DFT results

Compound & Space group & System & Theory & Remark & Result \\
\hline
Sc3MgRu2 & P4/mmm & r2SCAN structure & HSE06 + Boltzmann transport with a constant relaxation time & the same calculation in r2SCAN missed its lab check on Hall coefficients for a constant mean free path & low-field ordinary Hall constant at 295 K for a field applied along the a direction (positive if hole-like) 2.90 ×10⁻¹⁰ m³/C; 295 K low-field ordinary Hall coefficient (B along c, electrons negative, holes positive) -0.251 ×10⁻¹⁰ m³/C; orientation-averaged normal Hall coefficient at 295 K (low field, negative for n-type conduction) 1.85 ×10⁻¹⁰ m³/C \\
Be$_{12}$Pd & I4/mmm & r2SCAN-relaxed structure & LAK + Boltzmann transport with a constant relaxation time & the same calculation in r2SCAN missed its lab check on Hall coefficients for a constant mean free path; a component's sign depends on the scattering that is assumed & low-field ordinary Hall constant at 295 K for a field applied along the a direction (positive if hole-like) 7.19 ×10⁻¹⁰ m³/C; 295 K low-field ordinary Hall coefficient (B along c, electrons negative, holes positive) 2.82 ×10⁻¹⁰ m³/C; orientation-averaged normal Hall coefficient at 295 K (low field, negative for n-type conduction) 5.73 ×10⁻¹⁰ m³/C \\
SnAgLi$_{2}$ & Fm-3m & r2SCAN-relaxed structure & r²SCAN + Boltzmann transport with a constant mean free path & this method missed its lab check; the lattice has imaginary phonons at 295 K in one or more functionals & ordinary R$_{H}$ (295 K, B → 0) 0.691 ×10⁻¹⁰ m³/C \\
La$_{3}$Te$_{4}$ & I-43d & r2SCAN-relaxed structure & r²SCAN with spin–orbit coupling + Boltzmann transport with a constant mean free path & the same calculation in r2SCAN missed its lab check; without dispersion, so weakly bound layers or chains may lie too far apart & ordinary R$_{H}$ (295 K, B → 0) -13.2 ×10⁻¹⁰ m³/C \\
AgBa & Pnma & r2SCAN-relaxed structure, b < c < a & HSE06 + Boltzmann transport with a constant mean free path & the same calculation in r2SCAN missed its lab check; the mean Hall coefficient's sign depends on the scattering that is assumed & low-field ordinary Hall constant at 295 K for a field applied along the a direction (positive if hole-like) 1.18 ×10⁻¹⁰ m³/C; ordinary R$_{H}$ at 295 K (H ∥ b, low-field limit, negative if electron-like) -6.68 ×10⁻¹⁰ m³/C; 295 K low-field ordinary Hall coefficient (B along c, electrons negative, holes positive) -1.16 ×10⁻¹⁰ m³/C; orientation-averaged normal Hall coefficient at 295 K (low field, negative for n-type conduction) -2.22 ×10⁻¹⁰ m³/C \\
Bi$_{2}$Pd$_{3}$S$_{2}$ & C2/m & r²SCAN geometry, cell setting with c < b < a & r²SCAN + Boltzmann transport with a constant relaxation time & this method missed its lab check on Hall coefficients for a constant mean free path; so anisotropic that a polycrystal's value can lie far from the mean & orientation-averaged normal Hall coefficient at 295 K (low field, negative for n-type conduction) 4.23 ×10⁻¹⁰ m³/C \\
Al$_{2}$IrLi & Fm-3m & r2SCAN-relaxed structure & r²SCAN + Boltzmann transport with a constant relaxation time & this method missed its lab check on Hall coefficients for a constant mean free path & ordinary R$_{H}$ (295 K, B → 0) 0.772 ×10⁻¹⁰ m³/C \\
NiNb$_{4}$Si & P4/mcc & r2SCAN-relaxed structure & r²SCAN + Boltzmann transport with a constant mean free path & this method missed its lab check; so anisotropic that a polycrystal's value can lie far from the mean & low-field ordinary Hall constant at 295 K for a field applied along the a direction (positive if hole-like) 2.23 ×10⁻¹⁰ m³/C; 295 K low-field ordinary Hall coefficient (B along c, electrons negative, holes positive) 5.80 ×10⁻¹⁰ m³/C; orientation-averaged normal Hall coefficient at 295 K (low field, negative for n-type conduction) 3.42 ×10⁻¹⁰ m³/C \\
Hg$_{2}$K & Imma & r²SCAN geometry, a < b < c setting & LAK + Boltzmann transport with a constant relaxation time & the same calculation in r2SCAN missed its lab check on Hall coefficients for a constant mean free path & low-field ordinary Hall constant at 295 K for a field applied along the a direction (positive if hole-like) -4.09 ×10⁻¹⁰ m³/C; ordinary R$_{H}$ at 295 K (H ∥ b, low-field limit, negative if electron-like) -4.84 ×10⁻¹⁰ m³/C; 295 K low-field ordinary Hall coefficient (B along c, electrons negative, holes positive) -2.62 ×10⁻¹⁰ m³/C; orientation-averaged normal Hall coefficient at 295 K (low field, negative for n-type conduction) -3.85 ×10⁻¹⁰ m³/C \\
Pd5As & C2/m & r2SCAN structure, axes a < b < c & HSE06 + Boltzmann transport with a constant mean free path & the same calculation in r2SCAN missed its lab check & orientation-averaged normal Hall coefficient at 295 K (low field, negative for n-type conduction) -0.669 ×10⁻¹⁰ m³/C \\
Ag$_{2}$LaSi$_{2}$ & I4/mmm & r2SCAN-relaxed structure & HSE06 + Boltzmann transport with a constant mean free path & the same calculation in r2SCAN missed its lab check & low-field ordinary Hall constant at 295 K for a field applied along the a direction (positive if hole-like) 4.72 ×10⁻¹⁰ m³/C; 295 K low-field ordinary Hall coefficient (B along c, electrons negative, holes positive) 2.15 ×10⁻¹⁰ m³/C; orientation-averaged normal Hall coefficient at 295 K (low field, negative for n-type conduction) 3.86 ×10⁻¹⁰ m³/C \\
Cd$_{2}$PdSr & Cmcm & crystal structure from r2SCAN, cell edges a, c, b in order of increasing length & LAK + Boltzmann transport with a constant mean free path & the same calculation in r2SCAN missed its lab check; the mean Hall coefficient's sign depends on the scattering that is assumed; so anisotropic that a polycrystal's value can lie far from the mean & low-field ordinary Hall constant at 295 K for a field applied along the a direction (positive if hole-like) -1.01 ×10⁻¹⁰ m³/C; ordinary R$_{H}$ at 295 K (H ∥ b, low-field limit, negative if electron-like) -0.623 ×10⁻¹⁰ m³/C; 295 K low-field ordinary Hall coefficient (B along c, electrons negative, holes positive) 1.39 ×10⁻¹⁰ m³/C; orientation-averaged normal Hall coefficient at 295 K (low field, negative for n-type conduction) -0.080 ×10⁻¹⁰ m³/C \\